Simulation summary

Within RPBE ΔSCF on r2SCAN+rVV10 geometries, a surface Cu atom (bonded to 9 Cu, and to B of the adsorbate; level with the adsorbate-free surface's top heavy atom; one of 2 alike) beside intact adsorbed BCl2 on pristine Cu(111) (coverage 1.14 per nm²) (remark: its lab check passed, but had no case like this) is found to have a Cu 2p3/2 binding energy (referenced to the Fermi level, calibrated to one measured line) of 933.02 eV and a Cu 2p3/2 binding energy shift relative to the substrate peak of 0.21 eV.